Computed values

| Crystal | Space group | Theory | Colour parameter L* | Color coordinate a* | Colour coordinate b* | CIE 1976 a,b chroma |
|---|---|---|---|---|---|---|
| tetragonal La2TaIr4Ge3 | P-4m2 | DFT (r2SCAN) | 71 | 2 | -4 | 4 |
| monoclinic Sc5HfSb6 | C2/m | r2SCAN+rVV10 | 72 | 0.00 | 0.00 | 0.00 |
| rhombohedral YScSbTe | R3m | r2SCAN+rVV10 | 67 | -2 | 1 | 2 |
| hexagonal YRhZn | P-62m | DFT (r2SCAN) | 80 | -1 | -2 | 2 |
| tetragonal Sc2Zr2BiSb | I4mm | DFT (r2SCAN) | 70 | 7 | -1 | 7 |
| MgZn2Ga3 | Cmmm | DFT (r2SCAN) | 94 | 0.00 | -1 | 1 |
| trigonal Ce2PaO6 | P-3m1 | DFT (r2SCAN) | 49 | 0.00 | -4 | 4 |
| pyrite-type RhO2 | - | DFT (r2SCAN) | 59 | 0.00 | -4 | 4 |
| orthorhombic SrPd2Ag10 | Fmmm | DFT (r2SCAN) | 85 | 2 | 11 | 11 |
| tetragonal MgAg2Sb | P4/mmm | DFT (r2SCAN) | 82 | -1 | -4 | 4 |
| tetragonal HfWAl6 | P4/mmm | DFT (r2SCAN) | 77 | 3 | -6 | 6 |
| rhombohedral Mg2AgZn3 | R-3m | DFT (r2SCAN) | 89 | 2 | -3 | 3 |
| YSc3Au2 | Pmc21 | DFT (r2SCAN) | 74 | 5 | 1 | 5 |
| monoclinic Ca3Ga3Si | C2/m | DFT (r2SCAN) | 75 | 2 | -1 | 2 |
| orthorhombic Y2FeB10 | Pbam | DFT (r2SCAN) | 69 | 1 | -1 | 1 |
| hexagonal Ta2Cr3Si | P63/mmc | DFT (r2SCAN) | 82 | 0.00 | 1 | 1 |
| La2Ag12Al5 | R-3m | DFT (r2SCAN) | 82 | 2 | 6 | 7 |
| rhombohedral SrCa2Mg9 | R-3m | DFT (r2SCAN) | 88 | 0.00 | 0.00 | 0.00 |
| tetragonal Mg4Ag5In | P4/mmm | DFT (r2SCAN) | 90 | -1 | -2 | 2 |
| cubic La4MgIn12 | Im-3m | DFT (r2SCAN) | 86 | -1 | 5 | 5 |
| tetragonal BaAgIn3 | I4mm | DFT (r2SCAN) | 79 | 4 | -2 | 5 |
| tetragonal Y3Si2 | P4/mbm | DFT (r2SCAN) | 73 | -1 | -2 | 3 |
| orthorhombic Nb3Rh3Pt2 | Pmmm | DFT (r2SCAN) | 84 | 0.00 | 2 | 2 |
| tetragonal Ca3LaZn4 | P4/mmm | DFT (r2SCAN) | 81 | -3 | 1 | 3 |
| tetragonal CuZn2GeSe4 | I-42m | DFT (r2SCAN) | 56 | 4 | -5 | 6 |
| monoclinic Ta4Nb5Rh2 | C2/m | DFT (r2SCAN) | 84 | -1 | 7 | 7 |
| VGa | P4/mmm | DFT (r2SCAN) | 76 | 0.00 | -3 | 3 |
| tetragonal CaNiGe | P4/nmm | DFT (r2SCAN) | 75 | -7 | 11 | 13 |
| tetragonal Mg4Pd3Sn8 | P-4m2 | DFT (r2SCAN) | 87 | 0.00 | 1 | 1 |
| orthorhombic Sr2SiN2 | Cmce | DFT (r2SCAN) | 50 | -1 | -4 | 4 |
| cubic Ba4YSn3O12 | Im-3m | DFT (r2SCAN) | 36 | -1 | -4 | 5 |
| monoclinic Mg8Rh2Cu | C2/m | DFT (r2SCAN) | 83 | -2 | 0.00 | 2 |